Computed values

When β-LiAl (space group Fd-3m) is calculated with PET-MAD-S 1.6 (machine-learned potential), the volume is 15.9 Å3/atom.